* ordered W0.5Mo0.5N in #26, Sb incorporated on the Mo sublattice, 1 in 8: r2SCAN meta-GGA (remark: doubtful) energy of substitution 5.37 eV
* Ga2 In1 O6 Sc1 in #164, P incorporated on the O sublattice (next to 1 Ga and 3 Sc), 1 in 18: DFT (PBE) total spin magnetic moment of the cell 1 Bohr magnetons, maximum atom-resolved spin moment 0.305 Bohr magnetons
* TaSnSe4 in P2/m, Ga substituting for Sn, 1 in 4: rev-vdW-DF2 energy of substitution -0.13 eV
* YScIn2N4 in R3m, Zr substituting for Y, 1 in 4: DFT (PBEsol) cell parameter a 3.295 Å, unit cell dimension c 31.90 Å, mean dopant-site bond length (CN = 6) 2.273 Å, ΔV_atom/V_atom -1.172 %